Within Boltzmann transport with scattering in proportion to the density of states (r²SCAN's bands fitted to HSE06's, with spin-orbit coupling), BiSb₃Te₆ [No. 6] (temperature: 300, bands: hse06) is found to have a Seebeck coefficient S at 300 K and zero doping for a scattering rate proportional to the density of states of -145 uV/K.